α-cristobalite SiO$_2$(101) slab terminated with OCH$_3$ at 4.9 groups/nm², reaction BuSH → SBu* + H* (by S-H scission, opening one of the surface's Si-O bonds; BuSH = butanethiol), 1.63 nm² cell, gas at 10 Pa
functional: transition-state theory on HSE06-D3(BJ)//r2SCAN+rVV10
remark: r2SCAN+rVV10 missed its lab check on sticking probabilities; the product can fall back, so it assumes a further step that takes 1 s; with estimated vibrations
log10 of the site-normalised net rate (s⁻¹) at 150 °C, parallel reactions not considered: -28.5
log10 of the site-normalised net rate (s⁻¹) at 250 °C, parallel reactions not considered: -25.9
log10 of the site-normalised net rate (s⁻¹) at 350 °C, parallel reactions not considered: -24.2
log10 of the site-normalised net rate (s⁻¹) at 450 °C, parallel reactions not considered: -22.9

amorphous Si$_3$N$_4$, surface groups: 4.3 NH$_2$/nm² + 4.3 NH/nm², reaction N-H* + SiH(NMe2)3 → N-Si(NMe2)3* + H2 (SiH(NMe2)3 = tris(dimethylamino)silane), 1.16 nm² cell, gas at 10 Pa
functional: transition-state theory on r2SCAN+rVV10
remark: this method missed its lab check on sticking probabilities; its edge-sharing tetrahedra may be unusually reactive; one patch of a glass that a learned potential made; the adsorbed and transition states count from slightly different forms of the surface; the slab has a lower form; with estimated vibrations
log10 of the site-normalised net rate (s⁻¹) at 150 °C, parallel reactions not considered: -14.4
log10 of the site-normalised net rate (s⁻¹) at 250 °C, parallel reactions not considered: -12.2
log10 of the site-normalised net rate (s⁻¹) at 350 °C, parallel reactions not considered: -10.6
log10 of the site-normalised net rate (s⁻¹) at 450 °C, parallel reactions not considered: -9.5

Si(100)-(2×1), with one H on each dimer atom, reaction Si-H* + HfCp2Cl2 → Si-Hf(C5H5)Cl2* + CpH (HfCp2Cl2 = dichlorobis(cyclopentadienyl)hafnium), 1.18 nm² cell, gas at 10 Pa
functional: transition-state theory on ωB97M-V//r2SCAN+rVV10
remark: r2SCAN+rVV10 missed its lab check on sticking probabilities; with estimated vibrations
log10 of the site-normalised net rate (s⁻¹) at 150 °C, parallel reactions not considered: -22.4
log10 of the site-normalised net rate (s⁻¹) at 250 °C, parallel reactions not considered: -18.4
log10 of the site-normalised net rate (s⁻¹) at 350 °C, parallel reactions not considered: -15.7
log10 of the site-normalised net rate (s⁻¹) at 450 °C, parallel reactions not considered: -13.7

clean tungsten (110) surface, reaction AlMe3 → AlMe2* + Me* (AlMe3 = trimethylaluminium) at a full inhibitor layer of acetic acid (bound by AcOH → C2H3O2* + ½ H2; 7.4 per nm²), less one molecule per cell,, 1.48 nm² cell, gas at 10 Pa
functional: transition-state theory on r2SCAN+rVV10
remark: not checked against measurements; from a constrained structure, not a true saddle; the inhibitors move aside, over an unknown barrier; the product can fall back, so it assumes a further step that takes 1 s; the true top may be higher; with estimated vibrations
log10 of the site-normalised net rate (s⁻¹) at 150 °C, parallel reactions not considered: -22.7
log10 of the site-normalised net rate (s⁻¹) at 250 °C, parallel reactions not considered: -21.2
log10 of the site-normalised net rate (s⁻¹) at 350 °C, parallel reactions not considered: -20.2

amorphous Al$_2$O$_3$ with 7.2 OH/nm², reaction O-[C2H5]* + MoO2Cl2 → O-MoO2Cl* + [C2H5]Cl at a full inhibitor layer of iodoethane (bound by EtI + H* → C2H5* + HI; 4.5 per nm²), 1.11 nm² cell, gas at 10 Pa
functional: transition-state theory on optB88-vdW//r2SCAN+rVV10
remark: not checked against measurements; from a constrained structure, not a true saddle; one patch of a glass that a learned potential made; the slab has a lower form; with estimated vibrations
log10 of the site-normalised net rate (s⁻¹) at 250 °C, parallel reactions not considered: -5.1
log10 of the site-normalised net rate (s⁻¹) at 400 °C, parallel reactions not considered: -4.2
log10 of the site-normalised net rate (s⁻¹) at 550 °C, parallel reactions not considered: -3.6

clean ruthenium (0001) surface, reaction [C6H15O3Si]* + RuCp2 → C5H5* + [C6H15O3Si]Ru(C5H5)* (RuCp2 = bis(cyclopentadienyl)ruthenium) at a full inhibitor layer of trimethoxy(propyl)silane (bound by Si(nPr)(OMe)3 → SiC6H15O3* + ½ H2; 1.9 per nm²), 1.57 nm² cell, gas at 10 Pa
functional: transition-state theory on r2SCAN+rVV10
remark: not checked against measurements; a structure isn't fully relaxed; from a constrained structure, not a true saddle; the final products' energy is unknown; with estimated vibrations
log10 of the site-normalised net rate (s⁻¹) at 150 °C, parallel reactions not considered: -45.6
log10 of the site-normalised net rate (s⁻¹) at 250 °C, parallel reactions not considered: -37.0
log10 of the site-normalised net rate (s⁻¹) at 350 °C, parallel reactions not considered: -31.0

clean molybdenum (110) surface, reaction C6H13* + H2 → C6H14 + H* at a full inhibitor layer of hexanethiol (bound by HexSH → C6H13* + S* + ½ H2; 2.6 per nm²), 1.54 nm² cell, gas at 10 Pa
functional: transition-state theory on rev-vdW-DF2//r2SCAN+rVV10
remark: r2SCAN+rVV10 missed its lab check on layers' densities and losses; the loss may only thin the layer
log10 of the site-normalised net rate (s⁻¹) at 150 °C, parallel reactions not considered: 0.3
log10 of the site-normalised net rate (s⁻¹) at 250 °C, parallel reactions not considered: 0.9
log10 of the site-normalised net rate (s⁻¹) at 350 °C, parallel reactions not considered: 1.2
log10 of the site-normalised net rate (s⁻¹) at 450 °C, parallel reactions not considered: 1.5

amorphous HfO2 with 6.7 OH per nm², reaction MoO2Cl2 → MoO2Cl* + Cl* at a full inhibitor layer of 3-hexyne (bound by hexyne + H* → C6H11*; 2.5 per nm²), 1.19 nm² cell, gas at 10 Pa
functional: transition-state theory on HSE06-D3(BJ)//r2SCAN+rVV10
remark: not checked against measurements; from a constrained structure, not a true saddle; one patch of a glass that a learned potential made; the product can fall back, so it assumes a further step that takes 1 s; the true top may be higher; with estimated vibrations
log10 of the site-normalised net rate (s⁻¹) at 250 °C, parallel reactions not considered: -6.8
log10 of the site-normalised net rate (s⁻¹) at 400 °C, parallel reactions not considered: -8.3
log10 of the site-normalised net rate (s⁻¹) at 550 °C, parallel reactions not considered: -9.3

amorphous TiO$_2$ with 4.1 OH/nm², reaction O-[C4H12NSi]* + TiCl4 → O-TiCl3* + [C4H12NSi]Cl* at a full inhibitor layer of bis(dimethylamino)dimethylsilane (bound by SiMe2(NMe2)2 + H* → SiC4H12N* + C2H7N; 2.0 per nm²), less one molecule per cell,, 1.46 nm² cell, gas at 10 Pa
functional: transition-state theory on r2SCAN+rVV10
remark: not checked against measurements; one patch of a glass that a learned potential made; the product can fall back, so it assumes a further step that takes 1 s; with estimated vibrations
log10 of the site-normalised net rate (s⁻¹) at 150 °C, parallel reactions not considered: -3.2
log10 of the site-normalised net rate (s⁻¹) at 250 °C, parallel reactions not considered: -5.0
log10 of the site-normalised net rate (s⁻¹) at 350 °C, parallel reactions not considered: -6.3

TiN(111) + 1 ML O (next-layer N sites) + 1/3 ML H (on O), reaction O-H* + butanal → O-(butanal·H)*, 0.93 nm² cell, gas at 10 Pa
functional: transition-state theory on rev-vdW-DF2//r2SCAN+rVV10
remark: this method missed its lab check on sticking probabilities; the product can fall back, so it assumes a further step that takes 1 s
log10 of the site-normalised net rate (s⁻¹) at 150 °C, parallel reactions not considered: -7.9
log10 of the site-normalised net rate (s⁻¹) at 250 °C, parallel reactions not considered: -9.2
log10 of the site-normalised net rate (s⁻¹) at 350 °C, parallel reactions not considered: -10.1
log10 of the site-normalised net rate (s⁻¹) at 450 °C, parallel reactions not considered: -10.8